We ran r2SCAN molecular dynamics on the recoil ejection of SiF3 from the surface of (100) silicon substrate, originally bare with buckled dimers in a p(2×2) pattern, that has taken up 6.8 × 10¹⁴ HF/cm² (one run with SiF$_3$ recoiling as a unit at an initial 4.895 eV along the outward normal, bound to the surface by 1 Si–Si bond, its Si starting 1.17 Å below the uppermost atom, 1.18 nm² supercell at 0 K) and found that its height gain of the SiF$_3$ after 16.3 fs is 0.53 Å, its height gain of the SiF$_3$ after 34.3 fs is 1.04 Å, its height gain of the SiF$_3$ after 53.8 fs is 1.50 Å, its height gain of the SiF$_3$ after 82.3 fs is 2.01 Å and its height gain of the SiF$_3$ after 122.8 fs is 2.51 Å.